First-principles data

[MACE-MPA-0 (machine-learned potential)] Ni (P63/mmc) (remark: without LO-TO splitting): highest phonon wavenumber at q = 0 (without LO–TO splitting) = 282 1/cm
[DFT (PBE)] Sc₃AlO₆ (Pm, monoclinic) (remark: doubtful): electron band mass = 0.92 mₑ